SiCl4 on amorphous HfO2 with fluorine at 6.7 per nm², intact molecule, surface coverage 0.84 nm^-2 | RPA@PBEsol//r2SCAN+rVV10 (remark: not checked against measurements; one small patch, and a learned potential made the glass; the surface is metastable, as it has a lower form; at best metastable, as a reacted form is lower in r2SCAN+rVV10) | electronic adsorption energy ΔE_ads, exothermic negative: -0.58 eV
RhCl(CO)2 adsorbed on Rh(111) precovered with 6.0 CH3 per nm², 1.01 nm² cell | RPBE//rev-vdW-DF2 (remark: the same calculation in rev-vdW-DF2 missed its lab check on clean surfaces; the search may have missed a lower arrangement of the layer) | adsorbate binding energy (negative = attractive): -0.99 eV | adsorption energy penalty vs. the clean surface (positive = weaker binding): 0.93 eV
BMe3 adsorbed on α-cristobalite SiO2(101) with 2.4 OSiMe3 and 2.4 OH per nm², intact molecule, surface coverage 0.61 nm^-2 | r2SCAN+rVV10 (remark: not checked against measurements; one of several forms of this termination) | electronic adsorption energy ΔE_ads, exothermic negative: -0.43 eV
H2 adsorbed on bare RuAl(110), coverage 1.00 per nm², intact | RPBE (remark: the same calculation in r2SCAN+rVV10 missed its lab check; partly dissociated, with a bond stretched by over 18%) | electronic adsorption energy ΔE_ads, exothermic negative: -0.58 eV